Computed values

When an ordered alloy with Si substituting for 1 of 16 Ge atoms in Ge in Fd-3m (Ge15Si (F-43m), uncharged cell, pure shear stress on (111) along [11-2], other stresses zero) is calculated with r²SCAN, the strain energy (at 21% shear strain) is 114.6 meV/atom, the strain energy (at 24.5% shear strain) is 146.6 meV/atom, the strain energy (at 28% shear strain) is 179.2 meV/atom, the strain energy (at 31.5% shear strain) is 211.9 meV/atom and the strain energy (at 35% shear strain) is 244.3 meV/atom.